Computed values

Calculations on orthorhombic LiGaSe₂ [Pna2₁] (gap: HSE06, wavelength: 589, thickness: 500) with an independent-particle absorption spectrum (r2SCAN+rVV10, shifted to HSE06's gap) yield an Abbe's number of 13.8.

With DFT-HSE06, we obtain for rhombohedral Na₃Lu₄AgO₈ [R3̄m] a ΔHf of -2.71 eV per atom.

With DFT-r2SCAN, we obtain for SrAl2S4 [Cccm] a volume of 23.7 Å³ per atom.

With DFT-r2SCAN, we obtain for rhombohedral LiSn [R3̄] a density of 4.28 g/cm^3, a formation energy with respect to competing phases of 16 meV per atom and a cohesive energy of 2.73 eV per atom.